Computed values

With LDA, we obtain for the (10-11) facet of Ba2N (dibarium nitride) [#166] (t_film = 6.7 Å) a WF of 2.29 eV. With TM, we obtain for a neutral bismuth antisite on the silver site (4-fold site) in Ba2YAg3Bi4 [#115] (supercell size: 30 atoms, reference: pure elements) (remark: doubtful: it includes the strain energy of another functional's geometry) a defect formation enthalpy ΔHf of -0.43 eV. Calculations on MgMn2F6 [#148] with HSE12 yield a theoretical band gap of 5.73 eV. Calculations on the (100) facet of Ta7Mo [#139] (t_film = 11.5 Å) with PBEsol yield a WF of 4.79 eV. With HISS, we obtain for Y2Mo2O7 [Fd-3m] a largest on-site spin moment of 1.337 μB. Calculations on the (010) facet of In2AlP3 [#8] (t_film = 18.3 Å) with TASK yield an E_vac − E_CBM of 3.68 eV. With r²SCAN, we obtain for InGaSb2 [#156] a polycrystalline shear modulus in the Voigt-Reuss-Hill approximation of 26.06 GPa, a polycrystalline Young's modulus (Hill) of 65.74 GPa, an elastic tensor component C11 of 81.90 GPa, an elastic tensor component C12 of 30.39 GPa, an elastic tensor component C13 of 21.34 GPa and an elastic tensor component C33 of 103.7 GPa. With r²SCAN, we obtain for the (001) surface of SrAg2Te2 [C2/c] (6.8 Å film) a specific surface energy of 0.17 J/m^2.